Calculated properties

Q: What does hybrid DFT (HSE06) give for BaGa2SnO6 [P4/mmm, no. 123] (remark: doubtful: it includes the strain energy of another functional's geometry)?
A: The energy of formation is -1.6 eV/atom.

Q: What does AM05 give for ordered CdSe0.8Te0.2 [R3m, no. 160] (remark: doubtful: it includes the strain energy of another functional's geometry)?
A: The energy of formation is -0.5 eV/atom.

Q: What does DFT (r2SCAN) give for Tl2NiCl5 [I4mm, no. 107]?
A: The energy of formation is -1.0 eV/atom.

Q: What does DFT (r2SCAN) give for RuCuAl4 [C2/m, no. 12]?
A: The energy of formation is -0.4 eV/atom.

Q: What does DFT (LDA) give for HfZrAg [I4mm, no. 107] (remark: doubtful: it includes the strain energy of another functional's geometry)?
A: The energy of formation is -0.1 eV/atom.

Task: estimate the PET-OMat-S (machine-learned potential) result for Ta3Nb2W3 [Immm].
Answer: energy of formation -0.1 eV/atom

Task: estimate the MACE-MPA-0 (machine-learned potential) result for rhombohedral Gd6UO12.
Answer: energy of formation -3.6 eV/atom

Q: What does PET-OMat-S (machine-learned potential) give for Os4Pd5 [I4/mmm, no. 139]?
A: The energy of formation is 0.2 eV/atom.

Task: estimate the DFT (r2SCAN) result for NaIn3 [Pm-3m, no. 221].
Answer: energy of formation -0.2 eV/atom

Task: estimate the DFT (LDA) result for CoAu3 [I4/mmm] (remark: not the ground state).
Answer: energy of formation 0.2 eV/atom

Task: estimate the hybrid DFT (HSE06) result for Ir3Rh3Pt2Al8 [Fmm2, no. 42] (Fmm2 order with 43% unlike pairs) (remark: doubtful: it includes the strain energy of another functional's geometry).
Answer: energy of formation -1.2 eV/atom

Task: estimate the SevenNet-l3i5 (machine-learned potential) result for C2H4N4 [P21/c] (remark: doubtful: it includes the strain energy of another functional's geometry).
Answer: energy of formation -0.1 eV/atom

Q: What does DFT (r2SCAN) give for MnRh2S4 [Fd-3m, no. 227]?
A: The energy of formation is -0.8 eV/atom.

Task: estimate the PET-MAD-S 1.6 (machine-learned potential) result for CsMg2Pb2As3 [Pmmm, no. 47].
Answer: energy of formation -0.4 eV/atom

Q: What does LAK give for Sb2Al3PAs4 [Imm2] (remark: doubtful: it includes the strain energy of another functional's geometry)?
A: The energy of formation is -0.1 eV/atom.

Q: What does PET-OMat-S (machine-learned potential) give for TaRe2Ga [P4/mmm, no. 123]?
A: The energy of formation is 0.0 eV/atom.

Q: What does DFT (r2SCAN) give for SnCdSe2 [P4/mmm]?
A: The energy of formation is -0.5 eV/atom.

Task: estimate the PET-OMat-S (machine-learned potential) result for Sc4RhCo2Ag [R-3m, no. 166].
Answer: energy of formation -0.5 eV/atom

Q: What does SCAN give for ordered Hf0.5Ti0.5RuN [Pm, no. 6] (remark: doubtful: it includes the strain energy of another functional's geometry)?
A: The energy of formation is -0.7 eV/atom.

Task: estimate the rMS-RPBEl result for Fe5Pb2Ge [I4/mmm] (remark: doubtful: it includes the strain energy of another functional's geometry).
Answer: energy of formation 0.5 eV/atom

Q: What does DFT-PBEsol give for CsScTe2 [Ama2, no. 40]?
A: The energy of formation is -1.1 eV/atom.

Q: What does RPA@PBEsol give for RuCoPtAl [F-43m] (remark: doubtful: it includes the strain energy of another functional's geometry)?
A: The energy of formation is -0.1 eV/atom.

Q: What does r²SCAN+rVV10 give for InB2N3 [P6_3/m, no. 176]?
A: The energy of formation is -0.7 eV/atom.

Task: estimate the DFT-PBEsol result for YCr4C4 [I4/m, no. 87].
Answer: energy of formation -0.3 eV/atom